First-principles data

Within r²SCAN, Re_Ru in cubic AlRu (space group #221) is found to have a net Bader charge of rhenium of -1.72 e, a μ(Re) of 0.9 Bohr magnetons, a d_min(Re-Al) of 2.66 Å and a d_min(Re-Ru) of 2.90 Å.
Within r²SCAN, Re_Ir in cubic AlIr (space group #221) is found to have a net Bader charge of rhenium of -2.47 e, a μ(Re) of 0 Bohr magnetons, a V_rel of 0.1 Å3, a d_min(Re-Al) of 2.56 Å and a d_min(Re-Ir) of 3.03 Å.